Simulation summary

Formula; Space group; Case; Functional; Remark; Result
Hg2Cd2Cl3I5; Pmm2; biaxial ε_∥ = +2%, (001) plane; HSE06@PBE; -; computed bandgap energy 2.07 eV
AlIn2As3; P3m1; -; r2SCAN meta-GGA; -; Debye temperature from elastic wave velocities 285.7 K
Al2GaYN4; P3m1; uniaxial [0001] strain of -1%; DFT (PBE); -; computed bandgap energy 2.07 eV
rock-salt cesium fluoride; -; at 1 GPa; DFT (PBEsol); -; conduction-band effective mass 0.39 m_e
Ga4O3; P21/m; -; PBE+D3(BJ); -; density of electronic states g(E) within roughly 0.4 eV on either side of the Fermi level 0.108 states/eV per atom
SnMgS2; P4mm; -; DFT (PBE); -; conduction-band effective mass 0.36 m_e
In4C3N; Pm-3m; -; DFT (PBEsol); -; volume per atom 13.3 A^3/atom
Gd2O2Se (gadolinium oxyselenide); P-3m1; uniaxial [0001] strain of -1.2%; DFT (PBE); -; magnetization M 2.80 Bohr magnetons per atom
Al2InSc3N6; P3m1; -; DFT (PBEsol); without LO-TO splitting; highest optical phonon frequency at Γ 700 cm^-1
Sn2CuCo; Pnnm; -; WC; -; volume per atom 17.3 A^3/atom
Fe2SrF7; C2; -; r2SCAN meta-GGA; -; max. atomic spin moment m_s 4.170 μB
Th2As2SeS; P2_1/m; at 3 GPa; r2SCAN meta-GGA; -; density of electronic states g(E) within roughly 0.4 eV on either side of the Fermi level 0.340 states/eV per atom